DFT results

## Eu2MgF6 (space group P-3m1, no. 164)
r2SCAN+U, with Eu²⁺ and U = 5 eV results
bottom of the unoccupied 4f states (r2SCAN+U): 14.8 eV
uppermost filled 4f level position calculated with r2SCAN + Hubbard U: 3.9 eV

## EuH2S2 (space group R-3m, no. 166)
r2SCAN+U, with Eu²⁺ and U = 5 eV results
bottom of the unoccupied 4f states (r2SCAN+U): 9.8 eV
uppermost filled 4f level position calculated with r2SCAN + Hubbard U: -0.5 eV

## EuB2OF6 (space group P-1, no. 2)
r2SCAN+U, with Eu²⁺ and U = 5 eV results
bottom of the unoccupied 4f states (r2SCAN+U): 13.4 eV
uppermost filled 4f level position calculated with r2SCAN + Hubbard U: 2.6 eV

## Eu2RhPd (space group Amm2, no. 38)
r2SCAN+U, with Eu²⁺ and U = 5 eV results
bottom of the unoccupied 4f states (r2SCAN+U): 9.3 eV
uppermost filled 4f level position calculated with r2SCAN + Hubbard U: -0.9 eV

## EuYClF4 (space group P4/nmm, no. 129)
r2SCAN+U, with Eu²⁺ and U = 5 eV results
bottom of the unoccupied 4f states (r2SCAN+U): 13.7 eV
uppermost filled 4f level position calculated with r2SCAN + Hubbard U: 3.0 eV

## monoclinic europium(II) iodide
r2SCAN+U, with Eu²⁺ and U = 5 eV results
bottom of the unoccupied 4f states (r2SCAN+U): 10.0 eV
uppermost filled 4f level position calculated with r2SCAN + Hubbard U: -0.3 eV

## europium(II) sulfate (EuSO4) (space group R3m, no. 160)
r2SCAN+U, with Eu²⁺ and U = 5 eV results
bottom of the unoccupied 4f states (r2SCAN+U): 12.9 eV
uppermost filled 4f level position calculated with r2SCAN + Hubbard U: 2.2 eV

## EuSi(PO4)2 (space group P-4, no. 81)
r2SCAN+U, with Eu²⁺ and U = 5 eV results
bottom of the unoccupied 4f states (r2SCAN+U): 12.8 eV
uppermost filled 4f level position calculated with r2SCAN + Hubbard U: 2.3 eV

## Eu2Pd4CuAu (space group P4/mmm)
r2SCAN+U, with Eu²⁺ and U = 5 eV results
bottom of the unoccupied 4f states (r2SCAN+U): 9.3 eV
uppermost filled 4f level position calculated with r2SCAN + Hubbard U: -0.5 eV